Computed values

With r2SCAN+rVV10, we obtain for Ag6GeO4(SO4) (I4_1/amd) a D_calc of 6.69 g/cm3, a cohesive energy of 3.94 eV per atom and a total density of states (TDOS) at E_F of 0.024 per eV per atom.
With r2SCAN+U, we obtain for NiPt3O4 (Cmmm) a D_calc of 11.89 g/cm3, a formation energy ΔE_cp relative to the most competing phases of 80 meV per atom and a total density of states (TDOS) at E_F of 0.21 per eV per atom.
Calculations on LiBiSe2 (P41212) with r2SCAN+rVV10 yield a D_calc of 6.43 g/cm3, a formation energy ΔE_cp relative to the most competing phases of 27 meV per atom and a cohesive energy of 3.19 eV per atom.
With r²SCAN, we obtain for Na8Li(CN2)3(N3)3 (R3m) a D_calc of 1.98 g/cm3, a formation energy ΔE_cp relative to the most competing phases of 27 meV per atom and a cohesive energy of 4.26 eV per atom.
With r²SCAN, we obtain for BeZnSn2As4 (I-4) a D_calc of 5.35 g/cm3 and a formation energy ΔE_cp relative to the most competing phases of 5 meV per atom.
Calculations on Na2ZnGeSe4 (I-4) with r2SCAN+rVV10 yield a D_calc of 4.05 g/cm3 and a cohesive energy of 3.20 eV per atom.
With r²SCAN, we obtain for MgAg3 (P6_3/mmc) a D_calc of 8.27 g/cm3, a formation energy ΔE_cp relative to the most competing phases of -6 meV per atom, a cohesive energy of 2.71 eV per atom and a total density of states (TDOS) at E_F of 0.24 per eV per atom.
Experiment gives As2Se5 (amorphous, glass) a density of 4.53 g/cm³. With r2SCAN+rVV10, we obtain for As2Se5 (arsenic pentaselenide) (Ama2) a D_calc of 4.42 g/cm3, a formation energy ΔE_cp relative to the most competing phases of 36 meV per atom and a cohesive energy of 2.87 eV per atom.
With r2SCAN+U, we obtain for AlCr12Rh7O48 (R3) a D_calc of 3.62 g/cm3 and a formation energy ΔE_cp relative to the most competing phases of 33 meV per atom.
Calculations on AgHgCdInS4 (I-4) with r2SCAN+rVV10 yield a D_calc of 5.57 g/cm3, a formation energy ΔE_cp relative to the most competing phases of 20 meV per atom and a cohesive energy of 3.04 eV per atom.
Calculations on ZnCo3S4 (P3m1) with r²SCAN yield a D_calc of 4.15 g/cm3, a formation energy ΔE_cp relative to the most competing phases of 32 meV per atom and a cohesive energy of 4.03 eV per atom.
With r2SCAN+rVV10, we obtain for HgSe7 (P3121) a D_calc of 5.88 g/cm3 and a cohesive energy of 2.50 eV per atom.
With r²SCAN, we obtain for NiCd (P4/mmm) a D_calc of 9.70 g/cm3, a formation energy ΔE_cp relative to the most competing phases of 98 meV per atom, a cohesive energy of 2.78 eV per atom and a total density of states (TDOS) at E_F of 0.36 per eV per atom.
With PBEsol, we obtain for Ir2GaGe (Pmn2_1) a D_calc of 14.20 g/cm3, a formation energy ΔE_cp relative to the most competing phases of 91 meV per atom and a total density of states (TDOS) at E_F of 0.58 per eV per atom.
Calculations on SnO(SeO3) (Pc) with r2SCAN+rVV10 yield a D_calc of 5.75 g/cm3 and a cohesive energy of 4.13 eV per atom.
With r²SCAN, we obtain for LiCd (P-6m2) a D_calc of 5.15 g/cm3, a formation energy ΔE_cp relative to the most competing phases of 111 meV per atom, a cohesive energy of 1.48 eV per atom and a total density of states (TDOS) at E_F of 0.40 per eV per atom.